First-principles data

According to PBEsol ΔSCF on HSE06 geometries, an In atom (bonded to 4 O at 2.06 to 2.12 Å; 2.5 Å from the defect's centre; 0.4 Å into the amorphous Al2O3 from the interface) at an O vacancy (charge +2; 2.0 Å into the amorphous Al2O3 from the interface) in a stack of all-amorphous Al₂O₃-on-InGaZnO₄ stack (remark: atoms' shifts narrowly missed their lab check; one small model of the interface; includes a wider rearrangement of the stack; the band offset between the layers probably has the wrong sign) has a final-state (screening) part of the In 3d shift (relative to the mean line inside the amorphous InGaZnO4 without the defect) of 0.16 eV. At the PBEsol ΔSCF on HSE06 geometries level, an In atom (bonded to 5 O at 2.00 to 2.34 Å; 3.4 Å from the defect's centre; 0.6 Å into the amorphous SiO2 from the interface) at an O vacancy (charge +2; 1.3 Å into the amorphous InGaZnO4 from the interface) in a stack of amorphous SiO2 on amorphous InGaZnO4 (remark: atoms' shifts narrowly missed their lab check; one small model of the interface; includes a wider rearrangement of the stack; atoms move off their sites) shows a final-state (screening) part of the In 3d shift (relative to the same atom without the defect) of -0.04 eV.